DFT results

## wurtzite GaN in P63mc, Al–vacancy defect pair (AlGa–VGa), net spin 1 μB at charge -2 and 0 μB at charge -3
HISS results
remark: such values missed their lab check
emission bandwidth at 0 K for electron capture by a center of charge -2: 0.46 eV
FWHM at 0 K of the luminescence from hole capture by a centre of charge -3: 0.44 eV

## lone hafnium adatom on monolayer MoTe2
PBEsol results
remark: the same calculation in r2SCAN+rVV10 missed its lab check on barriers; a closer site of lower spin may have been missed; the adatom is metastable, as it's lower once it enters or rearranges the surface
lowest hopping diffusion barrier: 0.676 eV

## Ti5Si3 in P63/mcm, Sb on Ti's site, the lowest of the inequivalent sites
r2SCAN results
remark: not checked against measurements
heat of solution of antimony (references: bulk Sb and bulk Ti): 2.90 eV

## bare anatase TiO2(101), surface Ti atom (bonded to 5 O, and to O of the adsorbate; 0.7 Å below the adsorbate-free surface's top heavy atom) beside intact adsorbed CF3COOH, coverage 0.86 per nm²
PBEsol ΔSCF on r²SCAN+rVV10 geometries results
remark: its lab check passed, but had no case like this; less sure for a transition metal in a compound
ΔBE(Ti 2p3/2) vs. the substrate peak: 0.10 eV